{"formula": "wurtzite ZnO", "sg": "P63mc, #186", "case": "point defect Ni_Zn, charge +1, spin 3/2, about C3v symmetry, nucleus: Zn with 4 O at 1.95 to 2.03 Å, 3.25 Å from the atom with the most spin, mean of 6 alike", "xc": "HSE06 hybrid DFT", "remark": "the isotropic part lacks core polarization", "smallest-magnitude principal value of the ⁶⁷Zn hyperfine tensor [MHz]": -0.41, "principal component of A(⁶⁷Zn) with the second-largest absolute value [MHz]": -0.89, "⁶⁷Zn HFC tensor eigenvalue of greatest magnitude [MHz]": -1.35}
{"formula": "InGaZnO4", "sg": "P2/m, #10", "case": "N_O-Si_Ga complex, Ga and Zn ordered in rows, charge +1, spin 1/2, on the O site with 2 Ga and 2 Zn at a mean 2.03 Å, about C1 symmetry, nucleus: Zn with 4 O at 1.94 to 1.98 Å, 2.59 Å from the atom with the most spin", "xc": "HSE06 hybrid DFT", "remark": "the isotropic part lacks core polarization", "smallest-magnitude principal value of the ⁶⁷Zn hyperfine tensor [MHz]": -11.0, "principal component of A(⁶⁷Zn) with the second-largest absolute value [MHz]": -15.4, "⁶⁷Zn HFC tensor eigenvalue of greatest magnitude [MHz]": -15.9}